{"compound": "oxidation of a model Si(100) site by H₂O₂ in water (Si-Si bond of Si(OH)F-Si, edge of a Si10 cage with H caps)", "system": "3 extra explicit H2O, [etchant] = 1 M, multistep oxidation pathway", "method": "LC-ωPBE-D3(BJ)/SMD//B3LYP-D4", "remark": "this method missed its lab check; the change with temperature is unreliable", "log10 of the Eyring rate per bond in s⁻¹ (80 °C, 1 mol/L of etchant)": -1.9}
{"compound": "aqueous cleavage of the Si-N bond of Si(OH)3-NH2 (a cluster model of silicon nitride) by water (helped by acetic acid)", "system": "with 3 extra explicit water molecules and 1 M etchant, via an associative route", "method": "ωB97M-V/C-PCM//B3LYP-D4", "remark": "this method missed its lab check; the change with temperature is unreliable; ωB97M-V's Si-N barriers are far below those from measured etch rates", "log10 of the Eyring rate per bond in s⁻¹ (80 °C, 1 mol/L of etchant)": 7.6}
{"compound": "HOCl oxidation of the Ge–Ge linkage of Ge(GeH₃)(OH)₂-GeH₃ (a molecular model of germanium) in water", "system": "3 extra explicit H2O, [etchant] = 1 M, multistep oxidation pathway", "method": "r2SCAN-D4/SMD//B3LYP-D4", "remark": "this method missed its lab check; the change with temperature is unreliable; B3LYP-D4 and ωB97M-V disagree, so the saddle may be misplaced; ωB97M-V's barriers for Ge and SiGe are far above those from measured etch rates", "log10 of the Eyring rate per bond in s⁻¹ (80 °C, 1 mol/L of etchant)": 3.0}
{"compound": "splitting of Si(OSiH₃)₂(OH)–CH₃ (a cluster mimicking low-k organosilica) at the Si–C bond by OH⁻ under aqueous conditions", "system": "with 3 extra explicit water molecules and 1 M etchant, via an associative route", "method": "ωB97M-V/C-PCM//B3LYP-D4", "remark": "this method missed its lab check; the change with temperature is unreliable", "log10 of the Eyring rate per bond in s⁻¹ (80 °C, 1 mol/L of etchant)": -7.0}
{"compound": "aqueous cleavage of the Si-O bond of SiF2-O in the ring SiF2O(SiH2O)4 (a cluster model of SiO2) by OH⁻", "system": "with 3 extra explicit water molecules and 1 M etchant, via an associative route", "method": "PBE0-D3(BJ)/SMD//B3LYP-D4", "remark": "this method missed its lab check; the change with temperature is unreliable", "log10 of the Eyring rate per bond in s⁻¹ (80 °C, 1 mol/L of etchant)": 4.5}
{"compound": "hydrolytic Ge–Si cleavage facilitated by aqueous F⁻ in a GeH₂(SiH₃)-SiH₃ cluster representing SiGe", "system": "3 extra explicit H2O, [etchant] = 1 M, direct route, no adduct", "method": "LC-ωPBE-D3(BJ)/SMD//B3LYP-D4", "remark": "this method missed its lab check; the change with temperature is unreliable; rough, as its top isn't a saddle; ωB97M-V's barriers for Ge and SiGe are far above those from measured etch rates", "log10 of the Eyring rate per bond in s⁻¹ (80 °C, 1 mol/L of etchant)": -16.3}
{"compound": "HF₂⁻-induced splitting of Si(OH)₃-OSi(OH)F₂ (SiO₂ model cluster) at its Si–O bond under aqueous conditions", "system": "with 3 extra explicit water molecules and 1 M etchant, via an associative route", "method": "r2SCAN-D4/SMD//B3LYP-D4", "remark": "this method missed its lab check; the change with temperature is unreliable", "log10 of the Eyring rate per bond in s⁻¹ (80 °C, 1 mol/L of etchant)": 7.2}
{"compound": "aqueous cleavage of the Ge-O bond of GeH(GeH3)2-OH (a cluster model of germanium) by HF with H3O⁺", "system": "associative route in 1 M pre-associated etchant with 3 extra explicit solvent waters", "method": "r2SCAN-D4/SMD//B3LYP-D4", "remark": "this method missed its lab check; the change with temperature is unreliable; rough, as its top isn't a saddle", "log10 of the Eyring rate per bond in s⁻¹ (80 °C, 1 mol/L of preassociated etchant)": 8.7}
{"compound": "B-O bond cleavage in [B(OH)₃-OH]⁻ by HF in aqueous solution", "system": "1 M etchant, +3 explicit H2O, dissociative route", "method": "PBE0-D3(BJ)/SMD//B3LYP-D4", "remark": "this method missed its lab check; the change with temperature is unreliable", "log10 of the Eyring rate per bond in s⁻¹ (80 °C, 1 mol/L of etchant)": 7.8}
{"compound": "Si-Cl hydrolysis of SiH(SiH₃)₂-Cl by H2O (halogen-etched Si cluster model, aqueous)", "system": "microsolvated by 3 additional waters, in pure water, associative channel", "method": "LC-ωPBE-D3(BJ)/SMD//B3LYP-D4", "remark": "this method missed its lab check; the change with temperature is unreliable; rough, as its top isn't a saddle", "log10 of the Eyring rate per bond in s⁻¹ (80 °C, in pure water)": 7.6, "log10 of the Eyring rate per bond in s⁻¹ (160 °C, in pure water)": 7.3}
{"compound": "oxidation of the Si–H bond in the SiGe cluster model SiH(GeH₃)F–H by HO₂⁻ in water", "system": "3 extra explicit H2O, [etchant] = 1 M, multistep oxidation pathway", "method": "ωB97M-V/C-PCM//B3LYP-D4", "remark": "this method missed its lab check; the change with temperature is unreliable; probably too high, as this functional overestimates saddles with a long O-O bond", "log10 of the Eyring rate per bond in s⁻¹ (80 °C, 1 mol/L of etchant)": 1.2}
{"compound": "splitting of the silicon model compound Si(OH)₃-SiH₃ at the Si-Si bond by the HF₂⁻ anion in water", "system": "with 6 extra explicit water molecules and 1 M etchant, via an associative route", "method": "ωB97M-V/C-PCM//B3LYP-D4", "remark": "this method missed its lab check; the change with temperature is unreliable", "log10 of the Eyring rate per bond in s⁻¹ (80 °C, 1 mol/L of etchant)": 1.7}
{"compound": "aqueous cleavage of the Si-Si bond of Si(OSiH3)(SiH3)(OH)-SiH3 (a cluster model of silicon with oxygen) by water", "system": "microsolvated by 3 additional waters, in pure water, associative channel", "method": "LC-ωPBE-D3(BJ)/SMD//B3LYP-D4", "remark": "this method missed its lab check; the change with temperature is unreliable", "log10 of the Eyring rate per bond in s⁻¹ (80 °C, in pure water)": -3.0, "log10 of the Eyring rate per bond in s⁻¹ (160 °C, in pure water)": -1.7}
{"compound": "Ge(SiH₃)(OH)₂–SiH₃ + H₃O⁺(aq) (Ge–Si acid hydrolysis, SiGe cluster model)", "system": "3 extra explicit H2O, [etchant] = 1 M, direct route, no adduct", "method": "r2SCAN-D4/SMD//B3LYP-D4", "remark": "this method missed its lab check; the change with temperature is unreliable; probably too high, as the hydronium must stay beside the bond; ωB97M-V's barriers for Ge and SiGe are far above those from measured etch rates", "log10 of the Eyring rate per bond in s⁻¹ (80 °C, 1 mol/L of etchant)": -15.9, "log10 of the Eyring rate per bond in s⁻¹ (160 °C, 1 mol/L of etchant)": -12.6}
{"compound": "hydrolysis of the Si–O bond of SiF₃-OGe(OH)₃ (a cluster model of SiGe oxide) in aqueous solution", "system": "microsolvated by 3 additional waters, in pure water, associative channel", "method": "LC-ωPBE-D3(BJ)/SMD//B3LYP-D4", "remark": "this method missed its lab check; the change with temperature is unreliable", "log10 of the Eyring rate per bond in s⁻¹ (80 °C, in pure water)": 6.7, "log10 of the Eyring rate per bond in s⁻¹ (160 °C, in pure water)": 6.1}
{"compound": "aqueous cleavage of the Si-O bond of SiF2-O in the ring SiF2O(SiH2O)3 (a cluster model of SiO2) by acid hydrolysis with H3O⁺", "system": "with 3 extra explicit water molecules and 1 M etchant, via an associative route", "method": "r2SCAN-D4/SMD//B3LYP-D4", "remark": "this method missed its lab check; the change with temperature is unreliable; probably too high, as the hydronium must stay beside the bond", "log10 of the Eyring rate per bond in s⁻¹ (80 °C, 1 mol/L of etchant)": -0.2, "log10 of the Eyring rate per bond in s⁻¹ (160 °C, 1 mol/L of etchant)": 0.2}
{"compound": "Si-O bond breaking by HF (aqueous, SiO_xN_y cluster model Si(NH₂)(OH)₂-OSiH₃)", "system": "with 3 extra explicit water molecules and 1 M etchant, via an associative route", "method": "LC-ωPBE-D3(BJ)/SMD//B3LYP-D4", "remark": "this method missed its lab check; the change with temperature is unreliable; probably overstates the barrier, as another protonated group would leave first", "log10 of the Eyring rate per bond in s⁻¹ (80 °C, 1 mol/L of etchant)": 1.8}
{"compound": "GeH₂(GeH₃)-GeH₃/H2O etch reaction (germanium cluster model, Ge-Ge bond breaking, NH₃-assisted, aqueous)", "system": "3 extra explicit H2O, [etchant] = 1 M, direct route, no adduct", "method": "r2SCAN-D4/SMD//B3LYP-D4", "remark": "this method missed its lab check; the change with temperature is unreliable; ωB97M-V's barriers for Ge and SiGe are far above those from measured etch rates", "log10 of the Eyring rate per bond in s⁻¹ (80 °C, 1 mol/L of etchant)": -7.7}
{"compound": "aqueous cleavage of the Si-N bond of Si(NHSiH3)3-NH2 (a cluster model of silicon nitride) by NH2OH (by its O)", "system": "with 3 extra explicit water molecules and 1 M etchant, via an associative route", "method": "r2SCAN-D4/SMD//B3LYP-D4", "remark": "this method missed its lab check; the change with temperature is unreliable; ωB97M-V's Si-N barriers are far below those from measured etch rates", "log10 of the Eyring rate per bond in s⁻¹ (80 °C, 1 mol/L of etchant)": 2.2}
{"compound": "aqueous SiH₃-F + OH⁻ reaction (Si-F bond broken)", "system": "with 3 extra explicit water molecules and 1 M etchant, via an associative route", "method": "PBE0-D3(BJ)/SMD//B3LYP-D4", "remark": "this method missed its lab check; the change with temperature is unreliable; rough, as its top isn't a saddle", "log10 of the Eyring rate per bond in s⁻¹ (80 °C, 1 mol/L of etchant)": 7.2}
{"compound": "aqueous-phase scission of the silicon–nitrogen bond in Si(CH₂SiH₃)(OH)₂-NHSiH₃ (a molecular model for SiCN) by H₃PO₄", "system": "with 3 extra explicit water molecules and 1 M etchant, via an associative route", "method": "LC-ωPBE-D3(BJ)/SMD//B3LYP-D4", "remark": "this method missed its lab check; the change with temperature is unreliable; ωB97M-V's Si-N barriers are far below those from measured etch rates", "log10 of the Eyring rate per bond in s⁻¹ (80 °C, 1 mol/L of etchant)": 5.3, "log10 of the Eyring rate per bond in s⁻¹ (160 °C, 1 mol/L of etchant)": 4.6}
{"compound": "Si-Ge bond rupture by the OH⁻ anion in aqueous media for the native-oxide-capped SiGe cluster model Si(OSiH₃)₂(GeH₃)-GeH₃", "system": "with 3 extra explicit water molecules and 1 M etchant, via an associative route", "method": "r2SCAN-D4/SMD//B3LYP-D4", "remark": "this method missed its lab check; the change with temperature is unreliable; ωB97M-V's barriers for Ge and SiGe are far above those from measured etch rates", "log10 of the Eyring rate per bond in s⁻¹ (80 °C, 1 mol/L of etchant)": 6.5}
{"compound": "OH⁻-induced splitting of InF₂(H₂O)-OIn(OH)₂(H₂O) (In₂O₃ model cluster) at its In–O bond under aqueous conditions", "system": "3 extra explicit H2O, [etchant] = 1 M, hydrolysis pathway", "method": "PBE0-D3(BJ)/SMD//B3LYP-D4", "remark": "this method missed its lab check; the change with temperature is unreliable; the metal has fewer neighbors than in many solids, so may react far more easily than its film; the metal may hold too few waters; ωB97M-V's barriers on metals are below measured ones; forms with a further bridge, which can be much lower, were left out", "log10 of the Eyring rate per bond in s⁻¹ (80 °C, 1 mol/L of etchant)": 7.4}
{"compound": "Si-H bond cleavage in Si(GeH₃)₂(OH)-H (SiGe cluster model) by aqueous HF", "system": "with 3 extra explicit water molecules and 1 M etchant, via an associative route", "method": "LC-ωPBE-D3(BJ)/SMD//B3LYP-D4", "remark": "this method missed its lab check; the change with temperature is unreliable", "log10 of the Eyring rate per bond in s⁻¹ (80 °C, 1 mol/L of etchant)": 0.8}
{"compound": "splitting of Si(OSiH₃)₂(CH₃)–OSiH₃ (a cluster mimicking low-k organosilica) at the Si–O bond by H₂PO₄⁻ under aqueous conditions", "system": "with 3 extra explicit water molecules and 1 M etchant, via an associative route", "method": "r2SCAN-D4/SMD//B3LYP-D4", "remark": "this method missed its lab check; the change with temperature is unreliable", "log10 of the Eyring rate per bond in s⁻¹ (80 °C, 1 mol/L of etchant)": 0.9, "log10 of the Eyring rate per bond in s⁻¹ (160 °C, 1 mol/L of etchant)": 1.1}
{"compound": "aqueous cleavage of the Ge-O bond of GeH(GeH3)2-OH (a cluster model of germanium) by HF2⁻", "system": "with 3 extra explicit water molecules and 1 M etchant, via an associative route", "method": "r2SCAN-D4/SMD//B3LYP-D4", "remark": "this method missed its lab check; the change with temperature is unreliable", "log10 of the Eyring rate per bond in s⁻¹ (80 °C, 1 mol/L of etchant)": 5.4}
{"compound": "wet-chemical Si-H bond oxidation by aqueous H₂O₂ in a Si(SiH₃)₂(OH)-H cluster representing silicon", "system": "3 extra explicit H2O, [etchant] = 1 M, multistep oxidation pathway", "method": "r2SCAN-D4/SMD//B3LYP-D4", "remark": "this method missed its lab check; the change with temperature is unreliable", "log10 of the Eyring rate per bond in s⁻¹ (80 °C, 1 mol/L of etchant)": 0.5}
{"compound": "Ge–F bond-breaking reaction of Ge(OH)₃-F with water in the aqueous phase", "system": "microsolvated by 3 additional waters, in pure water, associative channel", "method": "DLPNO-CCSD(T)/CBS//B3LYP-D4 plus ωB97M-V/SMD solvation", "remark": "this method missed its lab check; the change with temperature is unreliable", "log10 of the Eyring rate per bond in s⁻¹ (80 °C, in pure water)": 4.2, "log10 of the Eyring rate per bond in s⁻¹ (160 °C, in pure water)": 4.2}
{"compound": "GeH₂(GeH₃)-GeH₃/H2O etch reaction (germanium cluster model, Ge-Ge bond breaking, H₃PO₄-assisted, aqueous)", "system": "3 extra explicit H2O, [etchant] = 1 M, direct route, no adduct", "method": "r2SCAN-D4/SMD//B3LYP-D4", "remark": "this method missed its lab check; the change with temperature is unreliable; ωB97M-V's barriers for Ge and SiGe are far above those from measured etch rates", "log10 of the Eyring rate per bond in s⁻¹ (80 °C, 1 mol/L of etchant)": -14.9, "log10 of the Eyring rate per bond in s⁻¹ (160 °C, 1 mol/L of etchant)": -11.6}
{"compound": "water-induced Si-C bond scission in the Si(OH)₃-CH₂SiH₃ cluster model of SiC or SiCO in aqueous solution", "system": "no further explicit waters, etchant at 1 mol/L, direct path with no adduct", "method": "PBE0-D3(BJ)/SMD//B3LYP-D4", "remark": "this method missed its lab check; the change with temperature is unreliable", "log10 of the Eyring rate per bond in s⁻¹ (80 °C, in pure water)": -17.1, "log10 of the Eyring rate per bond in s⁻¹ (160 °C, in pure water)": -12.5}
{"compound": "the aqueous cleavage of the Ti-O bond of Ti(OH)2F-OTi(OH)3 (a cluster model of TiO2) by F⁻", "system": "3 further explicit waters, etchant at 1 mol/L, a path on which the metal first binds the new group", "method": "r2SCAN-D4/SMD//B3LYP-D4", "remark": "this method missed its lab check; the change with temperature is unreliable; the metal has fewer neighbors than in many solids, so may react far more easily than its film; the metal may hold too few waters; ωB97M-V's barriers on metals are below measured ones; forms with a further bridge, which can be much lower, were left out", "log10 of the Eyring rate per bond in s⁻¹ (80 °C, 1 mol/L of etchant)": 6.6}
{"compound": "aqueous oxidation of the Si-H bond of Si(OSiH3)3-H (a cluster model of silicon's native oxide) by HO2⁻", "system": "3 extra explicit H2O, [etchant] = 1 M, multistep oxidation pathway", "method": "DLPNO-CCSD(T)/CBS//B3LYP-D4 plus ωB97M-V/SMD solvation", "remark": "this method missed its lab check; the change with temperature is unreliable", "log10 of the Eyring rate per bond in s⁻¹ (80 °C, 1 mol/L of etchant)": 3.3}